First-principles data

| compound | symmetry | case | theory | result |
|---|---|---|---|---|
| tetragonal Al1 In2 P3 | I-4m2 | on the lattice of In2AlAs3 | PET-OMat-S (machine-learned potential) | VRH shear modulus G 33.16 GPa; modulus of elasticity (Hill average) 76.23 GPa; elastic stiffness c11 84.79 GPa; elastic stiffness c12 4.50 GPa; elastic stiffness c13 20.04 GPa; elastic stiffness c33 67.22 GPa |
| monoclinic In1 N2 Sc1 | C2/m | - | PET-MAD-S 1.6 (machine-learned potential) | VRH shear modulus G 120.4 GPa; modulus of elasticity (Hill average) 299.3 GPa |
| cubic N1 V4 | Pm-3m | - | PET-MAD-S 1.6 (machine-learned potential) | VRH shear modulus G 9.34 GPa; modulus of elasticity (Hill average) 27.61 GPa; elastic stiffness c11 240.5 GPa; elastic stiffness c12 193.0 GPa; elastic stiffness c44 4.41 GPa; VRH Poisson's ratio 0.478 |
| pyrite-type PtP2 | Pa-3 | - | PBE | VRH shear modulus G 117.9 GPa; modulus of elasticity (Hill average) 289.4 GPa; elastic stiffness c11 396.2 GPa; elastic stiffness c12 66.82 GPa; elastic stiffness c44 94.05 GPa |
| trigonal C2 N1 Nb1 W2 | P3m1 | - | PET-OMat-S (machine-learned potential) | VRH shear modulus G 240.2 GPa; modulus of elasticity (Hill average) 586.9 GPa; elastic stiffness c11 656.3 GPa; elastic stiffness c12 198.0 GPa; elastic stiffness c13 160.7 GPa; elastic stiffness c33 823.9 GPa |
| cubic F6 Ge1 K1 Na1 | F-43m | - | PBEsol | VRH shear modulus G 18.90 GPa; modulus of elasticity (Hill average) 48.17 GPa; elastic stiffness c11 72.06 GPa; elastic stiffness c12 17.37 GPa; elastic stiffness c44 14.70 GPa |
| cubic Na1 Sn3 | Pm-3m | on the lattice of NaPb3 | MACE-MPA-0 (machine-learned potential) | VRH shear modulus G 8.77 GPa; modulus of elasticity (Hill average) 23.08 GPa; elastic stiffness c11 31.35 GPa; elastic stiffness c12 15.74 GPa; elastic stiffness c44 9.47 GPa; VRH Poisson's ratio 0.316 |
| tetragonal Mo1 Nb1 Ru6 | P4/mmm | - | PET-OMat-S (machine-learned potential) | VRH shear modulus G 126.7 GPa; modulus of elasticity (Hill average) 328.5 GPa; elastic stiffness c11 375.6 GPa; elastic stiffness c12 214.7 GPa; elastic stiffness c13 216.7 GPa; elastic stiffness c33 371.9 GPa |